Simulation summary

Sn6AgCu (R-3); DFT-PBEsol; volume 23.9 Å^3/atom